compound & space group & system & functional & remark & result \\
\hline
tetragonal LiBS2 (lithium metathioborate) & I-42d, #122 & - & ensemble Monte Carlo (on r2SCAN's valleys corrected by HSE06) & - & electron velocity roll-off from the peak field E_p to 2E_p 23 %; peak drift velocity v_p of electrons 2.03 10⁷ cm/s; field required for 90% of maximum electron velocity 130 kV/cm; electron drift mobility in the field direction from Monte Carlo simulation 380 cm²/Vs; threshold field E_th for peak electron velocity 180 kV/cm; average energy per electron in an electric field of 100 kV/cm 0.092 eV \\
orthorhombic nickel arsenate & - & - & r2SCAN+U+rVV10 & - & 4-phonon to total scattering rate ratio τ_4ph⁻¹/τ_tot⁻¹ for heat-carrying modes (phonon BTE, r2SCAN+U, 300 K) 3.0 %; MFP above which phonons contribute half of κ_L at 300 K from the Boltzmann transport equation with r²SCAN+U 87.1 nm \\
Mg2CdO3 & P-3m1 & gap: HSE06, wavelength: 589, thickness: 500 & an independent-particle absorption spectrum (r2SCAN, shifted to HSE06's gap) & - & theoretical blueshift of the optical absorption onset from the electronic band gap 0.35 eV; index of refraction n for 589 nm light 1.92; birefringence (λ = 589 nm) 0.065 \\
Mn2TeO6 & P42/mnm & - & Boltzmann equation in r2SCAN & without scattering by spins & κ_ph anisotropy ratio (max/min, 300 K, r2SCAN-BTE) 1.44; smallest principal value of the lattice thermal conductivity tensor at 300 K from the Boltzmann transport equation with r²SCAN 11.06 W m-1 K-1; average lattice thermal conductivity at 300 K (r2SCAN) 12.7 W m-1 K-1 \\
trigonal Hf3ScN (0001) & P3m1, #156 & - & DFT (r2SCAN) & - & surface formation energy 1.71 J m⁻² \\
MgHg2Te3 & Cc & temperature: 300 & Boltzmann equation in PBEsol & - & PBEsol-BTE ⟨κ_lat⟩ at 300 K 0.72 W m-1 K-1; smallest eigenvalue of κ_lat (PBEsol, phonon BTE, T = 300 K) 0.585 W m-1 K-1; ratio of κ_ph in the most conductive direction to that in the least conductive (300 K, Boltzmann equation, PBEsol) 1.38; PBEsol-BTE average phonon linewidth normalized by frequency at 300 K 5.11 % \\
orthorhombic GaZnAgS3 & C222, #21 & - & DFT (r2SCAN) & - & total magnetic moment per atom 0.00 μB per atom \\
B1 titanium monoxide (311) & - & - & DFT-PBEsol & perhaps lowered by a distortion & surface formation energy 0.86 J m⁻² \\